DFT results

SnCoTb (Pnma, no. 62), 119Sn Mössbauer spectroscopy
functional: r2SCAN
Sn IS vs. CaSnO₃ or SnO₂: 1.63 mm/s
Sn quadrupole splitting: -0.45 mm/s
principal EFG component Vzz at the Sn site: 5.07 ×10²¹ V/m²
η of the EFG at Sn: 0.65

SnCa₂S (R3̄m, no. 166), 119Sn Mössbauer spectroscopy
functional: r2SCAN+rVV10
Sn IS vs. CaSnO₃ or SnO₂: 2.33 mm/s
Sn quadrupole splitting: 3.47 mm/s
principal EFG component Vzz at the Sn site: -41.9 ×10²¹ V/m²
η of the EFG at Sn: 0.00

MnSn2Cl6 (P42/mnm), 119Sn Mössbauer spectrum
functional: r2SCAN+rVV10
Sn IS vs. CaSnO₃ or SnO₂: 4.38 mm/s
Sn quadrupole splitting: 0.19 mm/s
principal EFG component Vzz at the Sn site: -2.27 ×10²¹ V/m²
η of the EFG at Sn: 0.48

Rh2SnGe (P21/c), 119Sn Mössbauer spectrum
functional: r2SCAN
Sn IS vs. CaSnO₃ or SnO₂: 1.75 mm/s
Sn quadrupole splitting: -0.92 mm/s
principal EFG component Vzz at the Sn site: 9.74 ×10²¹ V/m²
η of the EFG at Sn: 0.94

SnSc₃Ag₃Se₈ (R3̄m, no. 166), 119Sn Mössbauer spectroscopy
functional: r2SCAN
Sn IS vs. CaSnO₃ or SnO₂: 1.43 mm/s
Sn quadrupole splitting: 0.24 mm/s
principal EFG component Vzz at the Sn site: -2.91 ×10²¹ V/m²
η of the EFG at Sn: 0.00

Sn₂Pd₄Mg₃ (P3̄m1, no. 164), 119Sn Mössbauer spectroscopy
functional: r2SCAN
Sn IS vs. CaSnO₃ or SnO₂: 1.56 mm/s
Sn quadrupole splitting: -0.21 mm/s
principal EFG component Vzz at the Sn site: 2.50 ×10²¹ V/m²
η of the EFG at Sn: 0.00

SnMo₃N (Pm3̄m, no. 221), 119Sn Mössbauer spectroscopy
functional: r2SCAN
Sn IS vs. CaSnO₃ or SnO₂: 1.24 mm/s
Sn quadrupole splitting: 0.00 mm/s

Sc3SnB (Pm-3m), 119Sn Mössbauer spectrum
functional: r2SCAN
Sn IS vs. CaSnO₃ or SnO₂: 1.66 mm/s
Sn quadrupole splitting: 0.00 mm/s

SnOsPa (P6̄2m, no. 189), 119Sn Mössbauer spectroscopy
functional: r2SCAN
Sn IS vs. CaSnO₃ or SnO₂: 1.59 mm/s
Sn quadrupole splitting: 0.59 mm/s
principal EFG component Vzz at the Sn site: -7.08 ×10²¹ V/m²
η of the EFG at Sn: 0.27

SnV3Br8 (R-3m), 119Sn Mössbauer spectrum
functional: r2SCAN+rVV10
Sn IS vs. CaSnO₃ or SnO₂: 4.31 mm/s
Sn quadrupole splitting: -0.20 mm/s
principal EFG component Vzz at the Sn site: 2.44 ×10²¹ V/m²
η of the EFG at Sn: 0.00

BaCu6Sn2 (P4/mmm), 119Sn Mössbauer spectrum
functional: r2SCAN
Sn IS vs. CaSnO₃ or SnO₂: 1.94 mm/s
Sn quadrupole splitting: -0.93 mm/s
principal EFG component Vzz at the Sn site: 11.2 ×10²¹ V/m²
η of the EFG at Sn: 0.00

SnRu₄Zr₃ (R3̄m, no. 166), 119Sn Mössbauer spectroscopy
functional: r2SCAN
Sn IS vs. CaSnO₃ or SnO₂: 1.33 mm/s
Sn quadrupole splitting: -0.14 mm/s
principal EFG component Vzz at the Sn site: 1.72 ×10²¹ V/m²
η of the EFG at Sn: 0.00

Cu2CdSn3S8 (R-3m), 119Sn Mössbauer spectrum
functional: r2SCAN
Sn IS vs. CaSnO₃ or SnO₂: 1.26 mm/s
Sn quadrupole splitting: -0.14 mm/s
principal EFG component Vzz at the Sn site: 1.52 ×10²¹ V/m²
η of the EFG at Sn: 0.83

BiSnBa (Immm, no. 71), 119Sn Mössbauer spectroscopy
functional: r2SCAN+rVV10
Sn IS vs. CaSnO₃ or SnO₂: 2.45 mm/s
Sn quadrupole splitting: 0.90 mm/s
principal EFG component Vzz at the Sn site: -9.79 ×10²¹ V/m²
η of the EFG at Sn: 0.81

SnHfCaSrO₆ (F4̄3m, no. 216), 119Sn Mössbauer spectroscopy
functional: r2SCAN
Sn IS vs. CaSnO₃ or SnO₂: -0.05 mm/s
Sn quadrupole splitting: 0.00 mm/s

Sn₂P₂S₆ (R3̄, no. 148), 119Sn Mössbauer spectroscopy
functional: r2SCAN+rVV10
Sn IS vs. CaSnO₃ or SnO₂: 4.02 mm/s
Sn quadrupole splitting: -0.02 mm/s
principal EFG component Vzz at the Sn site: 0.23 ×10²¹ V/m²
η of the EFG at Sn: 0.00

SrMgSn (P4/nmm), 119Sn Mössbauer spectrum
functional: r2SCAN
Sn IS vs. CaSnO₃ or SnO₂: 1.81 mm/s
Sn quadrupole splitting: -0.43 mm/s
principal EFG component Vzz at the Sn site: 5.17 ×10²¹ V/m²
η of the EFG at Sn: 0.00

SnPd₄Ti₃ (Pmma, no. 51), 119Sn Mössbauer spectroscopy
functional: r2SCAN
Sn IS vs. CaSnO₃ or SnO₂: 1.41 mm/s
Sn quadrupole splitting: -0.76 mm/s
principal EFG component Vzz at the Sn site: 8.47 ×10²¹ V/m²
η of the EFG at Sn: 0.70

SnRhHf (P6̄2m, no. 189), 119Sn Mössbauer spectroscopy
functional: r2SCAN
Sn IS vs. CaSnO₃ or SnO₂: 1.45 mm/s
Sn quadrupole splitting: 0.49 mm/s
principal EFG component Vzz at the Sn site: -5.20 ×10²¹ V/m²
η of the EFG at Sn: 0.95

SnCoBi₂O₆ (P2₁/c, no. 14), 119Sn Mössbauer spectroscopy
functional: r2SCAN
Sn IS vs. CaSnO₃ or SnO₂: 0.23 mm/s
Sn quadrupole splitting: -0.16 mm/s
principal EFG component Vzz at the Sn site: 1.83 ×10²¹ V/m²

PbSn2Br6 (R-3m), 119Sn Mössbauer spectrum
functional: r2SCAN+rVV10
Sn IS vs. CaSnO₃ or SnO₂: 4.27 mm/s
Sn quadrupole splitting: -0.18 mm/s
principal EFG component Vzz at the Sn site: 2.22 ×10²¹ V/m²
η of the EFG at Sn: 0.00

Mn₂Ti₃SnP₆O₂₄ (R3, no. 146), 119Sn Mössbauer spectroscopy
functional: r2SCAN
Sn IS vs. CaSnO₃ or SnO₂: -0.23 mm/s
Sn quadrupole splitting: -0.06 mm/s
principal EFG component Vzz at the Sn site: 0.72 ×10²¹ V/m²
η of the EFG at Sn: 0.00

Sn₂Pd₂Mg₅ (Cmce, no. 64), 119Sn Mössbauer spectroscopy
functional: r2SCAN
Sn IS vs. CaSnO₃ or SnO₂: 2.42 mm/s
Sn quadrupole splitting: 1.27 mm/s
principal EFG component Vzz at the Sn site: -15.1 ×10²¹ V/m²
η of the EFG at Sn: 0.31

SnCuPtPd (I4̄m2, no. 119), 119Sn Mössbauer spectroscopy
functional: r2SCAN
Sn IS vs. CaSnO₃ or SnO₂: 1.33 mm/s
Sn quadrupole splitting: 0.44 mm/s
principal EFG component Vzz at the Sn site: -5.31 ×10²¹ V/m²
η of the EFG at Sn: 0.00